Simulation summary

With PBEsol on HSE06 geometries, we obtain for Sr on Hf's site next to a vacancy of O in monoclinic HfO2 in P21/c (charge -1, spin 1/2, on the O site with 3 Hf at a mean 2.08 Å, about C1 symmetry, nucleus: Hf with 6 O at 2.05 to 2.18 Å, with the most spin) a spin density integrated over the atom's Voronoi cell of 0.267 electrons.
With HSE06, we obtain for Vac_C–S_C in 4H-SiC in P63mc (4H polytype, charge +1, spin 1/2, on the hexagonal site of C and the quasi-cubic site of C, about Cs symmetry, nucleus: Si with 3 C at 1.88 to 1.91 Å, with the most spin, mean of 2 alike) a spin density integrated over the atom's Voronoi cell of 0.225 electrons, an atomic s spin population ρ_s (PAW sphere) of 0.025 electrons, a site-projected net spin of p character (PAW sphere) of 0.086 electrons and a d-projected spin magnetization within the atom's PAW sphere of 0.006 electrons.